Relaxed structures from a DFT study of a Ga vacancy near the interface of SiO2 on the polar faces of Al0.25Ga0.75N

They can include metastable forms and reference structures, such as a clean host or a free molecule. Learned potentials proposed many of the starting structures, and made any amorphous part.

A periodic cell (Al20Ga58H6N75O73Si33, charge +4, net moment 1 μB), relaxed in r2SCAN:
265
Lattice="11.4786 0 0 -0.4415 11.4701 0 0.8757 -0.6175 24.9292" pbc="T T T"
N 2.309 8.807 0.438
N 8.501 7.132 0.488
N 4.647 11.038 0.585
N 9.426 4.109 0.684
N 6.236 4.848 0.737
N 3.298 5.686 0.702
N 0.178 6.413 0.687
N 5.418 7.898 0.667
N 1.045 3.37 0.838
N 10.76 9.543 0.85
N 1.898 0.396 0.868
N 10.385 1.097 0.938
N 7.232 1.861 0.889
N 4.141 2.668 0.946
N 7.792 10.304 0.861
Ga 8.027 5.335 1.136
Ga 10.328 7.69 1.121
Ga 1.941 7.009 1.225
Ga 7.199 8.506 1.192
Ga 4.093 9.282 1.167
Al 1.071 10.049 1.235
Ga 3.76 0.819 1.274
Ga 11.173 4.67 1.304
Al 5.019 6.134 1.331
Ga 6.799 0.044 1.358
Al 0.609 1.632 1.43
Ga 9.025 2.35 1.384
Ga 2.796 3.948 1.399
Al 9.489 10.831 1.432
Ga 5.914 3.129 1.485
N 8.044 5.405 3.236
N 5.017 6.183 3.247
N 10.304 7.712 3.212
N 4.117 9.214 3.196
N 1.118 9.972 3.186
N 3.754 0.832 3.279
N 0.642 1.631 3.311
N 11.185 4.676 3.277
N 1.991 6.999 3.25
N 7.159 8.45 3.252
N 9.444 10.766 3.339
N 6.814 0.03 3.36
N 8.985 2.384 3.352
N 5.929 3.173 3.418
N 2.822 3.977 3.351
Ga 8.528 7.188 3.476
Ga 1.973 0.322 3.842
Ga 0.201 6.457 3.82
Al 5.403 7.954 3.78
Ga 10.82 9.507 3.816
Ga 10.346 1.115 3.891
Ga 4.13 2.631 3.918
Ga 1.051 3.419 3.923
Ga 9.421 4.18 3.88
Al 6.314 4.949 3.878
Al 3.276 5.725 3.878
Al 2.4 8.752 3.852
Ga 7.685 10.2 3.918
Ga 4.582 10.995 3.908
Ga 7.227 1.841 3.956
N 5.195 7.954 5.69
N 1.96 0.364 5.809
N 10.345 1.122 5.845
N 6.326 4.968 5.802
N 3.263 5.743 5.803
N 0.218 6.453 5.829
N 2.415 8.749 5.81
N 10.821 9.547 5.789
N 7.216 1.8 5.911
N 4.119 2.645 5.875
N 1.004 3.46 5.869
N 9.462 4.225 5.856
N 4.616 11.001 5.903
N 7.65 10.154 6.032
Al 1.998 6.984 6.414
Al 6.733 0.088 6.545
Ga 3.712 0.85 6.489
Ga 0.653 1.648 6.475
Ga 9.001 2.354 6.462
Ga 5.875 3.13 6.488
Ga 2.792 3.953 6.453
Al 11.209 4.703 6.462
Ga 5.022 6.228 6.532
Al 4.127 9.289 6.487
Ga 1.13 10.086 6.464
Ga 9.562 10.833 6.486
Ga 8.001 5.124 6.61
Ga 10.671 7.857 6.551
N 7.736 8.882 6.658
N 7.578 8.799 7.907
N 11.202 4.7 8.341
N 1.952 6.989 8.313
N 6.739 0.178 8.414
N 3.687 0.91 8.442
N 0.68 1.613 8.417
N 8.987 2.422 8.375
N 5.874 3.276 8.438
N 2.823 3.937 8.391
N 10.343 7.806 8.398
N 4.186 9.257 8.403
N 1.081 10.133 8.431
N 9.512 10.843 8.388
N 8.035 5.473 8.453
N 5.071 6.282 8.527
Ga 10.356 1.175 9.013
Al 4.126 2.698 8.969
Ga 0.175 6.462 8.993
Ga 8.592 7.244 9.009
Ga 2.333 8.786 8.979
Ga 7.717 10.494 9.002
Al 1.981 0.412 9.095
Ga 7.209 1.979 9.063
Ga 1.053 3.412 9.067
Ga 9.471 4.173 9.057
Ga 3.233 5.676 9.077
Ga 4.55 11.086 9.101
Al 6.303 4.977 9.195
Ga 10.81 9.612 9.153
Al 5.054 7.939 9.358
N 4.094 2.769 10.793
N 10.298 1.15 10.896
N 9.437 4.138 10.941
N 0.149 6.534 10.889
N 8.492 7.301 10.918
N 2.356 8.712 10.904
N 7.69 10.317 10.875
N 2.004 0.432 11.029
N 7.254 1.956 10.995
N 0.989 3.342 11.001
N 3.192 5.759 11.043
N 6.315 4.963 11.121
N 10.83 9.622 11.112
N 4.52 11.057 11.059
N 5.3 8.105 11.204
Al 1.862 6.986 11.32
Ga 6.787 0.148 11.536
Ga 3.815 1.062 11.605
Al 0.551 1.567 11.6
Al 9.022 2.398 11.591
Ga 5.815 3.106 11.639
Ga 11.201 4.703 11.574
Ga 9.429 10.872 11.628
Ga 2.746 3.91 11.691
Ga 8.162 5.452 11.657
Ga 10.298 7.779 11.738
Ga 7.205 8.581 11.659
Ga 1.182 10.113 11.677
Al 3.904 9.407 11.768
Ga 4.962 6.202 11.889
O 5.033 1.966 13.038
O 2.608 9.836 13.137
O 11.703 0.924 13.186
H 2.811 3.815 13.204
O 6.957 -0.058 13.284
O 9.315 2.138 13.263
O 11.452 5.23 13.277
O 8.771 5.387 13.329
H 10.355 7.867 13.26
O 7.532 8.924 13.41
O 4.989 6.013 13.676
O 9.084 11.038 13.705
Si 10.297 1.093 13.993
Si 7.49 10.403 14.051
Si 10.13 5.303 14.208
O 3.248 7.717 14.485
Si 5.185 2.291 14.67
O 6.378 3.421 14.716
Si 2.981 9.297 14.71
O 4.394 10.042 14.864
Si 4.093 6.389 14.981
O 3.716 2.759 15.14
O 10.153 4.005 15.153
O 2.951 5.263 15.247
O 10.132 6.588 15.207
O 5.597 1.015 15.547
O 10.617 1.473 15.515
O 6.9 10.463 15.555
O 1.133 3.258 15.67
Si 2.661 3.775 15.843
O 7.756 5.629 15.826
O 1.905 9.537 15.867
Si 5.35 10.914 15.857
Si 11.047 2.987 16.017
Si 7.101 4.125 16.021
O 4.972 6.678 16.338
Si 8.94 6.699 16.291
O 8.635 8.296 16.505
O 10.928 9.662 16.646
O 8.099 3.06 16.709
O 5.865 4.346 17.048
Si 0.957 9.389 17.206
O 4.829 10.562 17.328
O 2.943 3.798 17.405
Si 9.476 9.413 17.352
O 10.577 3.126 17.563
Si 5.538 5.819 17.646
O 8.62 10.769 17.606
O 9.43 6.192 17.745
O 1.065 7.917 17.914
Si 9.018 3.003 18.061
O 1.417 10.521 18.29
O 6.88 6.317 18.453
O 4.354 5.658 18.719
O 8.84 1.616 18.84
Si 3.108 4.617 18.77
Si 5.35 -0.459 18.888
Si 8.458 0.06 18.93
Si 8.376 5.8 18.915
O 9.877 8.935 18.855
O 1.799 5.534 19.02
O 6.883 -0.081 19.115
O 4.47 0.89 19.116
O 8.507 4.187 19.058
Si 1.359 7.065 19.288
Si 1.673 -0.367 19.809
O 3.401 3.439 19.823
O 4.44 9.724 19.777
O 2.082 1.188 19.99
O 2.57 7.825 20.043
Si 3.57 1.856 20.078
Si 9.926 9.86 20.197
O 8.85 6.507 20.287
O 11.54 6.92 20.271
O 8.644 10.824 20.252
O 11.189 10.855 20.264
Si 3.262 9.118 20.711
O 2.163 10.296 20.862
Si 10.142 7.143 21.027
O 9.953 8.725 21.34
O 4.327 1.882 21.514
O 5.821 -0.267 22.043
O 3.652 8.67 22.246
O 10.103 6.444 22.542
Si 5.255 1.133 22.565
O 5.363 4.152 23.219
O 1.55 7.289 23.248
O 6.16 8.617 23.156
O 11.495 4.235 23.284
O 2.758 4.652 23.331
O 6.454 1.893 23.381
O 10.184 1.865 23.397
O 8.799 4.1 23.433
O 7.393 6.213 23.381
O 1.565 0.869 23.52
O 4.673 6.579 23.52
Si 2.699 8.36 23.522
Ga 6.046 10.362 23.471
O 8.232 -0.581 23.578
Ga 1.205 5.54 23.615
Si 8.953 6.69 23.639
O 8.718 8.282 23.641
O 4.164 0.587 23.732
Ga 7.025 3.662 23.677
O 1.979 9.826 23.718
O 10.371 10.294 23.653
Ga 11.298 0.551 23.846
Si 10.229 3.414 23.778
Si 4.209 5.039 23.812
Si 6.144 7.203 23.796
Si 2.735 -0.084 24.021
Si 8.883 9.827 23.993
H 1.952 2.739 24.74
H 8.062 1.2 24.79
H 11.571 9.056 24.759
H 5.123 2.093 24.86

A periodic cell (Al20Ga58H6N75O73Si33, charge +4, net moment 1 μB), relaxed in HSE06:
265
Lattice="11.4786 0 0 -0.4415 11.4701 0 0.8757 -0.6175 24.9292" pbc="T T T"
N 2.314 8.834 0.441
N 8.502 7.141 0.498
N 4.58 11.066 0.553
N 9.405 4.176 0.714
N 3.291 5.731 0.714
N 0.165 6.452 0.715
N 5.402 7.928 0.66
N 1.05 3.419 0.843
N 6.249 4.91 0.761
N 10.797 9.516 0.838
N 1.877 0.434 0.86
N 10.398 1.207 0.942
N 7.23 1.954 0.87
N 4.139 2.71 0.949
N 7.758 10.296 0.995
Ga 6.728 0.151 1.209
Ga 1.924 7.042 1.244
Ga 10.293 7.69 1.235
Ga 7.194 8.417 1.221
Ga 4.084 9.304 1.171
Al 1.084 10.072 1.236
Al 9.579 10.889 1.245
Ga 3.729 0.869 1.273
Ga 11.166 4.709 1.326
Ga 8.031 5.406 1.271
Al 5.008 6.171 1.347
Al 0.621 1.692 1.444
Ga 9.02 2.424 1.409
Ga 2.796 3.994 1.407
Ga 5.9 3.202 1.501
N 7.151 8.48 3.236
N 4.113 9.252 3.187
N 1.128 10.001 3.181
Ga 7.7 10.304 3.242
N 9.514 10.824 3.23
N 6.769 0.128 3.272
N 3.741 0.875 3.273
N 0.65 1.671 3.316
N 11.178 4.707 3.289
N 8.049 5.505 3.306
N 5.012 6.231 3.258
N 1.981 7.029 3.258
N 10.265 7.735 3.251
N 8.981 2.436 3.366
N 5.921 3.235 3.426
N 2.821 4.015 3.356
Ga 1.964 0.345 3.832
Ga 0.183 6.491 3.849
Al 5.406 8.004 3.776
Ga 10.82 9.517 3.791
Ga 10.345 1.152 3.853
Ga 7.22 1.901 3.928
Ga 4.128 2.675 3.92
Ga 1.047 3.462 3.924
Ga 9.407 4.245 3.923
Al 6.325 5.01 3.913
Al 3.273 5.763 3.887
Ga 8.504 7.29 3.912
Al 2.399 8.773 3.85
Ga 4.576 11.03 3.859
N 5.199 7.979 5.684
N 1.93 0.356 5.8
N 10.323 1.138 5.818
N 6.346 5.022 5.83
N 3.259 5.76 5.808
N 0.213 6.458 5.842
N 2.431 8.749 5.804
N 10.844 9.509 5.771
N 7.203 1.878 5.885
N 4.13 2.665 5.878
N 1.008 3.47 5.866
N 9.446 4.261 5.885
N 4.58 11.021 5.862
N 8.489 7.385 6.019
Ga 2.791 3.972 6.45
Al 1.967 6.986 6.412
Ga 1.14 10.046 6.448
Ga 3.646 0.885 6.469
Ga 0.656 1.676 6.46
Ga 8.996 2.428 6.451
Ga 5.884 3.255 6.484
Al 11.202 4.711 6.459
Ga 5.017 6.241 6.529
Ga 10.456 7.766 6.496
Al 4.129 9.294 6.479
Ga 9.82 10.878 6.51
Al 6.469 0.375 6.582
Ga 8.074 5.452 6.576
N 7.904 8.488 6.643
N 7.711 8.48 7.881
N 11.212 4.664 8.341
N 1.98 6.96 8.313
N 9.507 10.787 8.345
N 6.762 0.097 8.354
N 3.697 0.878 8.419
N 0.675 1.577 8.4
N 9.001 2.371 8.36
N 5.884 3.231 8.435
N 2.829 3.906 8.385
N 10.388 7.768 8.412
N 4.198 9.225 8.388
N 1.089 10.108 8.414
N 8.056 5.396 8.497
N 5.086 6.248 8.524
Ga 7.723 10.339 8.886
Ga 10.349 1.133 8.999
Ga 7.241 1.948 9.047
Al 4.135 2.67 8.956
Ga 9.464 4.133 9.041
Ga 0.199 6.434 8.972
Ga 2.338 8.756 8.96
Al 1.981 0.38 9.08
Ga 1.052 3.383 9.056
Ga 3.254 5.642 9.065
Ga 8.674 7.121 9.081
Ga 10.83 9.533 9.138
Ga 4.538 11.034 9.086
Al 6.338 4.937 9.192
Al 5.044 7.893 9.358
N 4.105 2.723 10.778
N 7.695 10.237 10.78
N 10.304 1.09 10.874
N 9.452 4.084 10.935
N 0.174 6.482 10.879
N 2.37 8.676 10.883
N 2.02 0.39 11.012
N 7.266 1.897 10.965
N 0.998 3.295 10.989
N 3.211 5.72 11.029
N 8.533 7.234 10.973
N 4.528 11.017 11.028
N 6.324 4.914 11.126
N 10.844 9.577 11.095
N 5.311 8.064 11.194
Al 1.881 6.944 11.282
Ga 6.811 0.08 11.47
Ga 3.827 1.022 11.583
Al 0.559 1.522 11.576
Al 9.038 2.35 11.568
Ga 5.827 3.058 11.617
Ga 11.21 4.658 11.565
Ga 7.226 8.521 11.638
Ga 9.429 10.812 11.584
Ga 2.755 3.869 11.67
Ga 8.177 5.388 11.672
Al 3.914 9.364 11.75
Ga 1.191 10.071 11.656
Ga 10.336 7.726 11.753
Ga 4.972 6.157 11.883
O 5.046 1.956 13.03
O 2.633 9.775 13.123
O 6.958 -0.127 13.218
O 11.716 0.88 13.159
O 9.332 2.099 13.238
H 2.832 3.772 13.187
O 11.43 5.189 13.268
H 10.467 7.844 13.275
O 8.757 5.308 13.351
O 7.564 8.893 13.376
O 4.984 6.03 13.673
O 9.085 11.008 13.658
Si 10.312 1.053 13.961
Si 7.499 10.368 14.011
Si 10.123 5.253 14.211
O 3.241 7.693 14.553
Si 5.194 2.271 14.663
O 6.377 3.402 14.743
Si 2.978 9.272 14.718
O 4.381 10.025 14.887
Si 4.098 6.361 14.991
O 3.725 2.72 15.147
O 10.174 3.964 15.165
O 2.965 5.222 15.222
O 10.116 6.546 15.202
O 5.62 0.988 15.518
O 10.634 1.43 15.482
O 6.906 10.439 15.511
O 1.15 3.207 15.67
Si 2.67 3.745 15.835
O 1.877 9.541 15.848
Si 5.365 10.894 15.846
O 7.752 5.599 15.851
Si 11.065 2.935 16.007
Si 7.105 4.095 16.046
O 4.983 6.619 16.348
Si 8.939 6.667 16.296
O 8.637 8.264 16.515
O 8.116 3.039 16.725
O 10.907 9.652 16.657
O 5.884 4.305 17.088
Si 0.945 9.397 17.197
O 4.877 10.57 17.333
O 2.944 3.807 17.395
Si 9.46 9.389 17.363
O 10.598 3.064 17.555
O 8.585 10.732 17.625
Si 5.552 5.78 17.665
O 9.437 6.171 17.749
O 1.073 7.94 17.928
Si 9.044 2.977 18.066
O 1.398 10.543 18.265
O 6.893 6.276 18.477
O 4.362 5.638 18.732
O 8.857 1.593 18.847
Si 3.1 4.619 18.762
Si 5.355 -0.446 18.89
Si 8.45 0.047 18.945
Si 8.397 5.775 18.925
O 9.867 8.923 18.866
O 1.798 5.546 19.006
O 4.464 0.895 19.107
O 8.554 4.165 19.069
O 6.879 -0.063 19.155
Si 1.368 7.074 19.291
Si 1.663 -0.367 19.789
O 3.367 3.435 19.812
O 4.434 9.742 19.78
O 2.087 1.177 19.997
O 2.595 7.81 20.044
Si 3.567 1.861 20.069
Si 9.923 9.859 20.195
O 11.177 10.863 20.245
O 8.875 6.5 20.287
O 11.554 6.942 20.284
O 8.639 10.814 20.266
Si 3.259 9.119 20.702
O 2.134 10.269 20.832
Si 10.151 7.156 21.034
O 9.962 8.741 21.355
O 4.339 1.916 21.494
O 5.836 -0.199 22.056
O 3.655 8.704 22.245
Si 5.255 1.197 22.573
O 10.099 6.479 22.553
O 6.185 8.632 23.132
O 5.364 4.224 23.238
O 11.491 4.275 23.32
O 1.563 7.321 23.26
O 10.146 1.936 23.421
O 6.437 1.97 23.391
O 8.798 4.186 23.436
O 2.751 4.694 23.36
O 7.385 6.247 23.385
O 1.541 0.867 23.485
O 4.653 6.632 23.529
Si 2.714 8.383 23.531
Ga 5.975 10.359 23.459
O 4.143 0.642 23.72
Ga 7.027 3.745 23.701
Ga 1.199 5.583 23.655
Si 8.955 6.678 23.662
O 8.729 8.292 23.698
O 2.002 9.854 23.724
O 7.723 10.876 23.744
Si 10.209 3.488 23.816
Si 4.199 5.091 23.831
Si 6.136 7.229 23.796
Ga 11.282 0.649 23.872
O 10.315 10.359 23.922
Si 2.724 -0.051 24.013
Si 8.827 9.812 24.104
H 1.955 2.799 24.747
H 11.671 8.923 24.742
H 8.078 1.357 24.774
H 5.13 2.137 24.865

A periodic cell (Al20Ga58H6N75O73Si33, charge +4, net moment 1 μB), relaxed in HSE06:
265
Lattice="11.4786 0 0 -0.4415 11.4701 0 0.8757 -0.6175 24.9292" pbc="T T T"
N 8.53 7.131 0.487
N 2.356 8.822 0.465
N 4.599 11.052 0.582
N 9.44 4.155 0.689
N 3.333 5.725 0.737
N 0.203 6.432 0.699
N 5.432 7.923 0.678
N 1.083 3.411 0.847
N 6.257 4.908 0.768
N 10.832 9.513 0.811
N 1.901 0.428 0.863
N 10.426 1.203 0.931
N 7.247 1.946 0.871
N 4.159 2.7 0.959
N 7.781 10.289 0.999
Ga 6.748 0.142 1.223
Ga 8.056 5.377 1.235
Ga 10.338 7.683 1.195
Ga 7.227 8.407 1.226
Ga 4.123 9.287 1.213
Al 1.114 10.063 1.232
Al 9.61 10.882 1.223
Ga 3.748 0.861 1.288
Ga 11.192 4.697 1.32
Ga 1.953 7.03 1.252
Al 0.645 1.686 1.443
Ga 9.042 2.41 1.396
Ga 2.824 3.991 1.421
Al 5.042 6.184 1.389
Ga 5.919 3.196 1.506
N 8.065 5.441 3.24
N 10.326 7.721 3.185
N 7.215 8.463 3.243
N 1.16 9.99 3.18
Ga 7.742 10.295 3.234
N 9.553 10.814 3.21
N 6.793 0.107 3.284
N 3.756 0.869 3.286
N 0.671 1.667 3.317
N 11.198 4.696 3.284
N 5.058 6.274 3.331
N 2.012 7.02 3.261
N 4.172 9.227 3.27
N 8.996 2.407 3.352
N 5.932 3.224 3.431
N 2.848 4.025 3.37
Ga 1.977 0.335 3.838
Ga 10.365 1.137 3.845
Ga 0.211 6.48 3.846
Ga 8.576 7.212 3.813
Ga 10.843 9.495 3.771
Ga 7.234 1.887 3.929
Ga 4.141 2.671 3.931
Ga 1.068 3.459 3.925
Ga 9.426 4.212 3.904
Al 6.352 4.995 3.917
Al 3.304 5.774 3.91
Al 5.509 8.034 3.884
Al 2.424 8.76 3.858
Ga 4.593 11.035 3.882
N 8.752 7.055 5.746
N 1.914 0.343 5.804
N 10.32 1.119 5.811
N 6.339 5.012 5.832
N 3.293 5.794 5.827
N 0.234 6.447 5.842
N 2.434 8.738 5.803
N 10.828 9.49 5.758
N 7.189 1.858 5.885
N 4.119 2.669 5.886
N 1.018 3.466 5.867
N 9.458 4.193 5.869
N 4.548 11.032 5.877
N 5.557 8.124 6.01
Ga 8.985 2.392 6.444
Al 11.198 4.702 6.443
Al 1.96 6.983 6.423
Ga 3.621 0.895 6.478
Ga 0.645 1.672 6.455
Ga 5.875 3.245 6.489
Ga 2.793 3.99 6.46
Ga 8.09 5.415 6.524
Ga 10.395 7.74 6.457
Al 4.067 9.326 6.513
Ga 1.118 10.03 6.452
Ga 9.817 10.863 6.501
Al 6.455 0.357 6.594
Ga 5.032 6.228 6.59
N 6.59 8.795 6.702
N 6.688 8.694 7.951
N 11.17 4.667 8.33
N 1.932 6.966 8.319
N 9.41 10.746 8.318
N 6.696 0.144 8.382
N 3.636 0.902 8.424
N 0.618 1.57 8.395
N 8.954 2.365 8.356
N 5.849 3.244 8.44
N 2.788 3.922 8.392
N 10.292 7.775 8.397
N 4.068 9.268 8.398
N 1.017 10.101 8.415
N 8.019 5.433 8.469
N 5.027 6.223 8.546
Ga 7.627 10.349 8.902
Ga 10.292 1.113 8.988
Al 4.091 2.686 8.962
Ga 1.017 3.382 9.048
Ga 9.435 4.112 9.028
Ga 0.172 6.437 8.953
Ga 2.291 8.757 8.983
Al 1.927 0.375 9.075
Ga 7.19 1.959 9.059
Ga 3.225 5.665 9.088
Ga 10.765 9.53 9.139
Ga 4.47 11.06 9.091
Al 6.295 4.947 9.193
Ga 8.775 6.993 9.211
Al 5.214 7.979 9.168
N 4.066 2.73 10.786
N 7.653 10.249 10.791
N 10.263 1.086 10.864
N 9.406 4.09 10.925
N 11.597 6.49 10.862
N 2.306 8.675 10.9
N 1.978 0.39 11.005
N 7.229 1.909 10.976
N 0.954 3.298 10.979
N 3.157 5.718 11.049
N 8.508 7.23 11.033
N 4.487 11.029 11.031
N 6.292 4.921 11.124
N 5.298 8.08 11.1
N 10.796 9.581 11.097
Al 1.829 6.943 11.292
Ga 6.764 0.093 11.482
Ga 11.169 4.662 11.55
Ga 3.783 1.027 11.585
Al 0.521 1.523 11.563
Al 9.001 2.35 11.565
Ga 5.787 3.069 11.623
Ga 7.166 8.537 11.635
Ga 9.384 10.815 11.588
Ga 2.711 3.873 11.679
Ga 8.123 5.366 11.71
Al 3.888 9.349 11.699
Ga 1.156 10.076 11.665
Ga 4.934 6.202 11.832
Ga 10.322 7.744 11.79
O 5.028 1.963 13.035
O 11.692 0.878 13.147
O 2.622 9.784 13.118
O 6.941 -0.115 13.227
O 9.321 2.109 13.233
H 2.759 3.716 13.193
O 11.41 5.206 13.247
H 10.49 7.86 13.307
O 8.741 5.288 13.368
O 7.542 8.901 13.369
O 4.971 6.075 13.632
O 9.064 11.014 13.657
Si 10.296 1.058 13.958
Si 7.479 10.373 14.012
Si 10.118 5.253 14.213
O 3.225 7.704 14.56
Si 5.191 2.275 14.665
O 6.372 3.412 14.74
Si 2.971 9.286 14.708
O 4.376 10.036 14.883
Si 4.098 6.374 14.968
O 3.726 2.72 15.158
O 10.185 3.967 15.163
O 2.975 5.221 15.198
O 10.112 6.551 15.195
O 5.625 0.996 15.523
O 10.631 1.434 15.477
O 6.899 10.439 15.515
O 1.154 3.209 15.669
Si 2.673 3.754 15.83
O 1.879 9.56 15.848
Si 5.358 10.9 15.845
O 7.751 5.606 15.851
Si 11.07 2.935 16.007
Si 7.104 4.101 16.043
O 4.99 6.617 16.326
Si 8.939 6.675 16.294
O 8.644 8.273 16.513
O 8.121 3.046 16.716
O 10.916 9.66 16.659
O 5.887 4.308 17.089
Si 0.954 9.405 17.199
O 4.871 10.573 17.332
O 2.94 3.828 17.391
Si 9.468 9.398 17.362
O 10.6 3.065 17.553
O 8.595 10.741 17.621
Si 5.554 5.789 17.652
O 9.441 6.178 17.745
O 1.083 7.945 17.926
Si 9.044 2.984 18.06
O 1.406 10.545 18.276
O 6.894 6.287 18.465
O 4.364 5.653 18.721
O 8.853 1.602 18.842
Si 3.107 4.628 18.762
Si 5.361 -0.444 18.888
Si 8.457 0.054 18.94
Si 8.396 5.783 18.918
O 9.874 8.933 18.867
O 1.804 5.551 19.018
O 6.887 -0.067 19.149
O 4.476 0.9 19.108
O 8.553 4.173 19.06
Si 1.374 7.082 19.291
Si 1.676 -0.364 19.801
O 3.384 3.439 19.806
O 4.443 9.745 19.779
O 2.101 1.18 20.007
O 2.599 7.816 20.047
Si 3.581 1.865 20.072
Si 9.931 9.867 20.196
O 8.875 6.508 20.281
O 11.556 6.953 20.278
O 8.65 10.827 20.263
O 11.191 10.865 20.258
Si 3.272 9.12 20.704
O 2.15 10.273 20.844
Si 10.151 7.163 21.027
O 9.961 8.747 21.354
O 4.357 1.916 21.497
O 5.857 -0.203 22.064
O 3.689 8.697 22.24
O 10.105 6.48 22.543
Si 5.274 1.194 22.574
O 5.395 4.236 23.227
O 6.198 8.628 23.155
O 11.509 4.279 23.29
O 1.618 7.301 23.265
O 10.181 1.928 23.388
O 6.452 1.968 23.398
O 8.816 4.171 23.44
O 2.788 4.662 23.385
O 7.401 6.244 23.394
O 1.57 0.841 23.474
Si 2.768 8.362 23.537
Ga 5.985 10.355 23.473
Ga 1.237 5.561 23.648
O 4.664 6.633 23.552
O 4.169 0.636 23.726
Ga 7.045 3.74 23.706
Si 8.971 6.681 23.66
O 8.741 8.292 23.698
O 2.053 9.832 23.739
Si 10.238 3.477 23.794
Si 4.232 5.082 23.85
Si 6.154 7.224 23.814
O 7.732 10.875 23.755
Ga 11.31 0.643 23.862
O 10.326 10.357 23.927
Si 2.754 -0.066 24.017
Si 8.838 9.811 24.108
H 11.714 8.932 24.717
H 8.082 1.343 24.775
H 1.999 2.794 24.751
H 5.145 2.125 24.874
